First-principles data

Al₄Co₂CuNi (Pmm2), substitutional Ir on the Co site (site 1 of 2), 1 out of 8 by r2SCAN -> substitution energy -1.04 eV